Calculated properties

low-density a-InGaZnO4 (ρ = 5.53 g/cm³), Ga atom (bonded to 4 O; 3.05 Å from the defect) at an O vacancy holding one H (charge +1; as H on metal; the missing O was bonded to 3 Ga and 1 Zn; nearest metals Ga at 2.1 Å, Zn at 2.2 Å, Ga at 2.4 Å, Ga at 2.5 Å and Ga at 3.1 Å); HSE06 on r2SCAN geometries (remark: such values missed their lab check; a learned potential made the glass; the structure isn't a minimum in HSE06); ⁷¹Ga quadrupole coupling C_Q (eQV_zz/h): 15.0 MHz